{"compound": "Y4InN3", "space_group": "P63/mmc, hexagonal", "method": "DFT (r2SCAN)", "enthalpy of formation [eV atom⁻¹]": -1.60}
{"compound": "Ta2NiSi2", "space_group": "C2/m, monoclinic", "method": "DFT (r2SCAN)", "resistivity–mean free path product along the worst axis [×10⁻¹⁶ Ω m²]": 53.9}